According to HSE06, NaCa2BiCl8 [P2/m] has a calculated least direct gap of 4.64 eV, a calculated band gap with spin-orbit coupling of 3.63 eV and a calculated least direct gap with spin-orbit coupling of 3.69 eV. According to r2SCAN+rVV10 shifted to the HSE06 gap, Ba<sub>8</sub>P<sub>5</sub>I [#82] has a calculated onset above band gap of 0.08 eV, an onset of direct absorption at 10 per μm of 2.27 eV, a direct absorption at 589 nm of 5.1 per μm and an efficiency of an ideal solar cell 0.5 μm thick by direct absorption of 25.3 %. According to r2SCAN+rVV10, C<sub>10</sub>H<sub>13</sub>N<sub>5</sub>OS [#5] has a mean Bader basin volume (C) of 9.0 Å³, a mean Bader basin volume (H) of 5.3 Å³, a mean Bader basin volume (O) of 14.4 Å³, a mean Bader basin volume (N) of 13.0 Å³ and a mean Bader basin volume (S) of 29.3 Å³. At the r²SCAN level, IrPtGe [#216] shows a unscreened plasma energy of free electrons of 7.28 eV, a lowest plasmon of 22.15 eV, a plasmonic quality −ε1/ε2 at 633 nm of 0.25, a sunlight absorbed by an opaque piece of 35 %, a daylight through a 10 nm film of 24 % and a mean interband ε2 from 800 to 2500 nm of 17.